Cs<sub>3</sub>BrI<sub>2</sub> (P4/mmm) ((001) plane strained biaxially by +1.5%) was studied in MACE-MPA-0 (machine-learned potential), where its min. optical phonon freq. at Γ (imag. as negative) equals 17.30 cm-1.
Within PET-OMAD-S (machine-learned potential), PbSnCdSe<sub>3</sub> (I4mm) (remark: without LO-TO splitting) is found to have an ω<sub>max</sub>(Γ) of 158 cm-1.
Within PBE+D3(BJ), Zn2Hg2Se3Te (Pm) is found to have a calculated bandgap of 0.00 eV.
Within HSE06, WMoS<sub>2</sub>Te<sub>2</sub> (P-6m2) (at 2 GPa) (remark: doubtful: the step to a band edge, which was taken from another method's bands, may not hold here) is found to have a calculated bandgap of 0.24 eV.
ZrMoO4 (P21) (+4.5% uniaxial strain along [001], other dimensions held) was studied in PBEsol, where its average nearest-neighbor distance equals 2.062 angstrom, its smallest first-neighbour distance of molybdenum equals 1.996 angstrom and its maximum distance from Mo to its first-shell neighbors equals 2.206 angstrom.
Within HSE06@PBE, Zr<sub>3</sub>N<sub>4</sub> (Fd-3m) is found to have a calculated minimum direct energy gap of 1.982 eV. Measurements on Zr3N4 (cubic Th3P4 type, I-43d) find a band gap of 1.6 eV (direct; spectroscopy combined with theory, soft X-ray spectroscopy).
Hf<sub>2</sub>P<sub>3</sub>I<sub>3</sub> (Pm) was studied in PBE+D3(BJ), where its smallest first-neighbour distance of hafnium equals 2.519 angstrom and its maximum distance from Hf to its first-shell neighbors equals 2.560 angstrom.
Within HSE06@PBE, Sn<sub>3</sub>SiO<sub>8</sub> (Immm) is found to have a calculated bandgap of 3.27 eV.